C3Mo2Ti2 (space group C2/m), (31-1) surface
functional: r2SCAN
E_ads(O) from r2SCAN: -1.67 eV
E_ads(C) from r2SCAN: 0.53 eV
r²SCAN adsorption energy difference ΔE_C* − ΔE_O*: 2.20 eV